{"formula": "cubic Y₂O₃", "sg": "Ia3̄, cubic", "case": "zirconium-hydrogen pair (Zr_{Y}–Hᵢ), charge -1, spin 1/2, on the Y site with 6 O at a mean 2.28 Å, about C1 symmetry, nucleus: Y with 6 O at 2.25 to 2.35 Å, 3.78 Å from the atom with the most spin", "xc": "r²SCAN on HSE06 geometries", "remark": "hardly checked against measurements for such a metal; the isotropic part lacks core polarization", "A_iso(⁸⁹Y) [MHz]": -1.96, "A_dip(⁸⁹Y) (A∥ = A_iso + 2A_dip) [MHz]": -1.54}